1. tetragonal ordered Mg0.2Cd0.8Te [I-4m2]: r2SCAN+rVV10 elastic constant C11 63.6 GPa, elastic constant C12 25.0 GPa, elastic constant C13 36.2 GPa, elastic constant C33 51.7 GPa, elastic constant C44 19.2 GPa, elastic constant C66 8.0 GPa
2. orthorhombic Sr2CoPdO5 (strontium cobalt palladium oxide) [Cmc2_1]: r2SCAN+U elastic constant C44 58.5 GPa, elastic constant C55 51.4 GPa, elastic constant C66 56.1 GPa